DFT results

[ωB97M-V/SMD//B3LYP-D4] second intermediate in the aqueous cleavage of the Si-O bond of Si(OH)3-OSi(OH)3 (a cluster model of SiO2) by water (helped by H3PO4), 3 further explicit waters, etchant at 1 mol/L, associative path; at this point: adduct (remark: a structure keeps a stray imaginary mode): Si-O Wiberg bond order (bond to the leaving group) = 0.40, intrinsic atomic orbital charge on the central Si = 1.88 e, intrinsic atomic orbital charge on the leaving O = -0.87 e
[transition-state theory on r²SCAN-D4//PBE0-D3(BJ)] gas-phase reaction ZnH(OiPr) → Zn + iPrOH (remark: not checked against measurements): log10 of the high-pressure rate constant in s⁻¹ (200 °C) = -13.7, log10 of the high-pressure rate constant in s⁻¹ (300 °C) = -8.8, log10 of the high-pressure rate constant in s⁻¹ (400 °C) = -5.4
[ωB97M-V//ωB97X-D3(BJ)] the gas-phase dissociation RuCpMe(CO)2 → RuCp(CO)2 + CH3 (remark: not checked against measurements): bond dissociation energy at 0 K = 2.33 eV
[HISS] monoclinic HfO2, Fe replacing Hf, net spin moment: 5 μB for charge -1, 4 μB for charge -2 (remark: the host also self-traps holes; such barriers missed their lab check, and real ones can be far lower): classical capture barrier from the configuration-coordinate curves (hole capture at charge -2) = 2.08 eV, Marcus capture barrier (hole capture at charge -2) = 1.87 eV
[r²SCAN+rVV10] rock salt GaN with Mg on 8.33% of the cation sites and Hf on 8.33% of the cation sites, stress-free, one quasi-random Ga40Mg4Hf4N48 cell: effective coordination number of N = 5.9, mean bond length of N = 2.124 Å
[hybrid DFT (HSE06)] Ga dangling bond (backed by three N) with added H near the interface of SiO2 on the polar faces of Al0.25Ga0.75N, 0.5 Å from interface 1 on the Al0.25Ga0.75N side, metal-face Al0.25Ga0.75N(0001) in contact with SiO2 (remark: one site in one model; a lower structure may be missing; not checked against measurements): binding energy (positive if bound) relative to a free H atom (charge 0 before and after) = 3.32 eV, binding energy (positive if bound) relative to a free H atom (Fermi level at the CBM of Al0.25Ga0.75N) = 3.27 eV
[transition-state theory on optB88-vdW//r²SCAN+rVV10] amorphous SiO2 with 4.1×10¹⁴ OH/cm², tetrakis(dimethylamido)hafnium adsorbed on a full inhibitor layer of methanesulfonic acid (bound by MeSO3H + OH* → CH3SO3* + H2O; 3.4 per nm²), 1.45 nm² supercell (remark: not checked against measurements; one patch of a glass that a learned potential made; the adsorbed precursor has a lower state, perhaps behind a barrier; the slab has a lower form; with estimated vibrations): log10 of the rate constant of molecular desorption in s⁻¹ (150 °C) = 10.3, log10 of the rate constant of molecular desorption in s⁻¹ (250 °C) = 12.5
[RPBE] C_i at the asymmetric 64° GB (8 -9 1 12)/(3 2 -5 -18), hcp Ru, site ranked 21 of 106 by stability with a machine-learned interatomic potential (1 = most stable), 0.8 solute atoms/nm² (remark: not checked against measurements): segregation energy from its most stable site in bulk Ru (negative if bound) = -0.82 eV
[ωB97M-V/C-PCM//B3LYP-D4] aqueous-phase Si-N cleavage by HF + HCl in SiF3-N(SiH3)2 (SiN cluster model), 1 M pre-complexed etchant, +3 explicit H2O, associative route (remark: this method missed its lab check; ωB97M-V's Si-N barriers are far below those from measured etch rates): Gibbs energy barrier at 25 °C (largest rise from the reactants or any minimum reached first) = 54.0 kJ/mol, log10 of the Eyring rate per bond in s⁻¹ (25 °C, 1 mol/L of preassociated etchant) = 3.3
[r²SCAN-D4//ωB97X-D3(BJ)] gaseous Zn(SiMe3), name: (trimethylsilyl)zinc (remark: not checked against measurements): vertical ionization energy = 6.37 eV, adiabatic ionization energy = 6.05 eV, vertical electron affinity = 0.46 eV, adiabatic electron affinity = 0.73 eV, anion vertical detachment energy = 0.96 eV
[ωB97M-V//ωB97X-D3(BJ)] AlBr3⁻ formation by DEA to AlBr3(py) with loss of pyridine in the gas phase, py: pyridine (remark: not checked against measurements): thermochemical threshold energy at 0 K = 0.27 eV
[optB88-vdW//rev-vdW-DF2] surface reaction NH3* + F* → NH2* + HF* on the Al-terminated (001) surface of θ-CuAl2 (remark: not checked against measurements): reaction energy (each species adsorbed separately) = 1.30 eV